- CaGeO3 [Cmcm, no. 63]: r2SCAN magnetization M 0.00 Bohr magnetons per atom
- Ti7Ni16SbO32 [P-43m, no. 215]: PBEsol magnetization M 0.00 Bohr magnetons per atom
- Sc2HfN3 [I4/mmm]: r2SCAN magnetization M 0.00 Bohr magnetons per atom
- MgAg2GeTe4 [I-4, no. 82]: r2SCAN+rVV10 magnetization M 0.00 Bohr magnetons per atom
- HgYCsS3 [Cmcm, no. 63]: HSE06+D3 magnetization M 0.00 Bohr magnetons per atom
- SnTi3 [Pm-3m, no. 221]: r2SCAN+rVV10 magnetization M 0.99 Bohr magnetons per atom
- ZrS5 [Cmcm, no. 63]: r2SCAN+D4 magnetization M 0.00 Bohr magnetons per atom
- CrB-type YSi [Cmcm, no. 63]: r2SCAN magnetization M 0.00 Bohr magnetons per atom
- LiAgSiF6 [P-31c]: r2SCAN+rVV10 magnetization M 0.00 Bohr magnetons per atom
- GaHg2CuSe4 [I-42m, no. 121]: HSE06 magnetization M 0.00 Bohr magnetons per atom
- CrSc16Ge15O56 [R-3m, no. 166]: r2SCAN (remark: the magnetic order is undecided) magnetization M 0.02 Bohr magnetons per atom
- Ba2CuSi [R3m]: r2SCAN magnetization M 0.00 Bohr magnetons per atom
- Ir3Ru5 [Pmm2, no. 25]: r2SCAN magnetization M 0.00 Bohr magnetons per atom
- Zr2Gd2N3 [C2/m, no. 12]: r2SCAN magnetization M 0.00 Bohr magnetons per atom
- GaNi3Ta2 [P63/mmc, no. 194]: r2SCAN+rVV10 magnetization M 0.41 Bohr magnetons per atom
- Ag16Hg8Ge7IrO32 [P1, no. 1]: r2SCAN magnetization M 0.00 Bohr magnetons per atom